Computed values

monoclinic Hf5NbN6 (#12) | r²SCAN | ρλ along the worst axis: 13.5 ×10⁻¹⁶ Ω m²
orthorhombic CrFeRh2 (#47) | r²SCAN | chromium 3d density of states at the Fermi energy per eV per chromium atom: 0.58 | iron 3d density of states at the Fermi energy per eV per iron atom: 0.42 | rhodium 4d density of states at the Fermi energy per eV per rhodium atom: 0.49
cubic Ra2ScReO6 (#225) | r²SCAN | DOS(EF): 0.41 per eV per atom
orthorhombic NaLiPu2Se4 (#63) | r2SCAN+rVV10 | total magnetic moment per atom: 0.00 μ_B/atom
orthorhombic SrLaAgTeS2 (#63) | r2SCAN+rVV10 (remark: elastically unstable) | single-crystal elastic constant C44: -9.1 GPa | single-crystal elastic constant C55: 22.6 GPa | single-crystal elastic constant C66: 27.7 GPa
orthorhombic PuHgInSb (#47) | r2SCAN+rVV10 | plutonium 6d density of states at the Fermi energy per eV per plutonium atom: 0.30 | plutonium 5f density of states at the Fermi energy per eV per plutonium atom: 1.81 | mercury 5d density of states at the Fermi energy per eV per mercury atom: 0.012 | indium 5s density of states at the Fermi energy per eV per indium atom: 0.030 | indium 5p density of states at the Fermi energy per eV per indium atom: 0.31 | antimony 5s density of states at the Fermi energy per eV per antimony atom: 0.019
monoclinic Ag2BiScSe4 (#10) | r²SCAN | number of electrons in occupied 4p states per Se atom: 4.8 | barycentre of the filled part of the Se 4p band referenced to the valence band edge Ev: -3.15 eV
rhombohedral Fr4CdBi2 (#166) | HSE06 | calculated band gap: 0.57 eV